DFT (r2SCAN) predicts that Ca3Ga2Al9 (space group Immm) has a n(Ga 4s) per atom summed over filled states of 1.2, a Ga 4s-band center vs. EF (occupied states) of -6.33 eV, a n(Ga 4p) per atom summed over filled states of 2.3, a Ga 4p-band center vs. EF (occupied states) of -3.72 eV, a n(Al 3p) per atom summed over filled states of 2.3 and an Al 3p-band center vs. EF (occupied states) of -3.27 eV.